SnInAg (No. 12) by HSE06 (remark: doubtful: it includes the strain energy of another functional's geometry) -> formation energy from the elements 0.1 eV per atom
In2V3TiGe2 (No. 156) by LDA -> formation energy from the elements 0.1 eV per atom
ZrB12 (Fm-3m) by RPA@r2SCAN -> formation energy from the elements -0.2 eV per atom
Au3PSSe3 (No. 8) by r2SCAN -> formation energy from the elements 0.0 eV per atom
NaBaCdSb (F-43m) by LDA -> formation energy from the elements -0.5 eV per atom
MoV2TaO6 (No. 146) by LDA (remark: doubtful: it includes the strain energy of another functional's geometry) -> formation energy from the elements -2.6 eV per atom
In3B2As5 (Imm2) by PBEsol -> formation energy from the elements 0.1 eV per atom
Al3Sc2SiGe (No. 2), P-1 ordered phase, 0% dissimilar pairs by LDA (remark: doubtful: it includes the strain energy of another functional's geometry) -> formation energy from the elements -0.6 eV per atom
K2PdF3Cl (Amm2) by PBEsol -> formation energy from the elements -2.0 eV per atom
Cr3Sr2O3S2 (No. 55) by PBEsol -> formation energy from the elements -1.6 eV per atom
NbBiO4 (No. 36) by HSE06 -> formation energy from the elements -2.2 eV per atom
CdSn3O4 (No. 38) by r2SCAN+rVV10 -> formation energy from the elements -1.3 eV per atom
Cr4Zn2CN (P-3m1) by PET-OMat-S (machine-learned potential) -> formation energy from the elements -0.1 eV per atom
BaSb (No. 194) by HSE06 (remark: doubtful: it includes the strain energy of another functional's geometry) -> formation energy from the elements -1.1 eV per atom
Fe8Ir (No. 139) by HSE06 (remark: doubtful: it relaxed to a cell whose proportions differ from the given one's by over 8%) -> formation energy from the elements -0.1 eV per atom
MoV2SrO8 (No. 12) by r2SCAN -> formation energy from the elements -2.6 eV per atom
AuSbTe (No. 15) by rMS-RPBEl (remark: doubtful: it includes the strain energy of another functional's geometry) -> formation energy from the elements -0.1 eV per atom
MnLaNP (No. 129), FM ordering by optB88-vdW (remark: doubtful: it includes the strain energy of another functional's geometry) -> formation energy from the elements -1.3 eV per atom
AlZrHf5As2 (No. 38) by r2SCAN+SOC (remark: doubtful: it includes the strain energy of another functional's geometry) -> formation energy from the elements -0.7 eV per atom
SiCl2F3I (No. 64) by SevenNet-l3i5+D3(BJ) (machine-learned potential) (remark: doubtful: it relaxed to a cell whose proportions differ from the given one's by over 8%) -> formation energy from the elements -1.8 eV per atom
V5Pd (P4/mmm) by RPA@r2SCAN -> formation energy from the elements -0.1 eV per atom
CuZr (Cmcm) by PET-MAD-S 1.6 (machine-learned potential) -> formation energy from the elements -0.1 eV per atom
Li2GeTe3 (No. 44) by PBEsol -> formation energy from the elements -0.5 eV per atom
Cd4HgS4Te (Imm2) by PBEsol -> formation energy from the elements -0.5 eV per atom
In3Ag5 (No. 12) by PBEsol (remark: doubtful: the cells may differ in a second way, such as a distortion that only some of them made, so their differences needn't come from the stated change) -> formation energy from the elements 0.0 eV per atom
RbKLiAs (P21/m) by PBEsol -> formation energy from the elements -0.4 eV per atom
Li3Mg4Ge (No. 166) by PET-MAD-S 1.6 (machine-learned potential) -> formation energy from the elements -0.1 eV per atom
AgBC4N4 (No. 215) by LDA (remark: doubtful: it includes the strain energy of another functional's geometry) -> formation energy from the elements 0.4 eV per atom
Ag2PdTe (No. 63) by PBEsol -> formation energy from the elements -0.1 eV per atom
Pb3SrPo4 (No. 221) by PET-MAD-S 1.6 (machine-learned potential) -> formation energy from the elements -0.6 eV per atom
Al5Cu (No. 164) by HSE06 (remark: doubtful: it includes the strain energy of another functional's geometry) -> formation energy from the elements 0.0 eV per atom
LaSO (No. 64) by r2SCAN+rVV10 (remark: doubtful: it includes the strain energy of another functional's geometry) -> formation energy from the elements -3.0 eV per atom